Computed values

| Compound | Symmetry | Method | Result |
|---|---|---|---|
| LiSbBr4 | P2/m, #10 | r²SCAN+rVV10 shifted to the HSE06 gap | computed absorption onset energy minus bandgap 0.36 eV; direct optical absorption onset E_onset at 10 μm⁻¹ 3.32 eV; α_direct at λ = 589 nm 0.00 per μm; photovoltaic efficiency limit of a 0.5 μm film from direct optical transitions 6.4 % |
| C32H32N2O4Zn | C2, #5 | r²SCAN+rVV10 shifted to the HSE06 gap | long-wavelength refractive index 1.81; high-frequency dielectric constant 3.27; refractive index at 589 nm 1.89; birefringence Δn at long wavelengths 0.281; refractive-index anisotropy at 589 nm 0.316; ν_d 8.8 |
| PdNi2Mg3 | P4/mmm, #123 | r2SCAN | bulk resistivity times mean free path along the axis where the product is largest 12.8 ×10⁻¹⁶ Ω m²; current spin polarization 37 % |
| TiAsTe4 | C2/m, #12 | r²SCAN+rVV10 | absorption cross section per unit volume of a small sphere in water from 400 to 700 nm 12 μm²/μm³; absorption cross section per unit volume of a small sphere in water from 700 to 1350 nm 5.3 μm²/μm³ |